Simulation summary

potassium pentafluoroantimonate(III) (Cmcm); r2SCAN; density: 3.62 g/cm3; energy relative to the most stable decomposition products: -40 meV atom⁻¹; cohesive energy: 3.91 eV/atom
TcRu (P-6m2); r2SCAN; density: 11.95 g/cm3; energy relative to the most stable decomposition products: 15 meV atom⁻¹; cohesive energy: 6.34 eV/atom; density of states at the Fermi level: 0.83 per eV per atom